Calculated properties

GaB4As5 (space group Imm2) / DFT-HSE06 (remark: doubtful: it includes the strain energy of another functional's geometry) / E$_f$ -0.08 eV atom⁻¹
CsCl-type SmRh / TASK / N(E) within ~0.2 eV of E$_F$ 3.586 states/eV per atom / mean Fermi speed 1.072 10⁵ m/s / electron spin polarization in an energy window around E$_F$ 84.64 % / largest on-site spin moment 5.344 μ_B